First-principles data

Within r2SCAN, Zr5NbZn4 (space group P4/mmm) is found to have a unscreened plasma energy of free electrons of 3.38 eV, a least unscreened plasma energy over polarisations of 2.08 eV, a lowest plasmon of 15.89 eV, a sunlight absorbed by an opaque piece of 43 %, a daylight through a 10 nm film of 20 % and a width of hyperbolic range of 0.00 eV.
Within r2SCAN, PtPdSr6Ba2 (space group Fm-3m) is found to have a volume of 46 Å³ per atom.
Within r2SCAN+rVV10 shifted to the HSE06 gap, BSe (space group P-3m1) is found to have a refractive index at 589 nm (across c) of 2.85 and a refractive index at 589 nm (along c) of 2.33.
Sr2(CN2)I2 (space group C2/m) was studied in r2SCAN with spin–orbit coupling, where its r2SCAN gap with the coupling equals 4.39 eV.
Within r2SCAN+rVV10, La8P3Te4S (space group R-3m) is found to have a states at the Fermi level per eV per atom of its element (La 5d) of 0.60, a states at the Fermi level per eV per atom of its element (La 4f) of 0.093, a states at the Fermi level per eV per atom of its element (P 3p) of 0.054, a states at the Fermi level per eV per atom of its element (Te 5s) of 0.002, a states at the Fermi level per eV per atom of its element (Te 5p) of 0.069 and a states at the Fermi level per eV per atom of its element (S 3p) of 0.033.
Within r2SCAN, RuSbO4 (space group P21/c) is found to have a gap slope with pressure of -3.2 meV/GPa, a theoretical gap slope with log volume of 0.73 eV, a theoretical least direct gap slope with log volume of 0.27 eV, a log moment slope with log volume of 0.66 and a hydrostatic bulk modulus of 226 GPa.
Rh4Mn3V (space group Pmmm) was studied in r2SCAN, where its interband ε2 (0.5 eV) equals 58, its interband ε2 (0.75 eV) equals 44, its interband ε2 (1 eV) equals 40, its interband ε2 (1.25 eV) equals 45, its interband ε2 (1.5 eV) equals 44 and its interband ε2 (2 eV) equals 28.
Zn3PtY3Ge2 (space group P-62m) was studied in r2SCAN, where its mean interband ε2 from 800 to 2500 nm equals 24.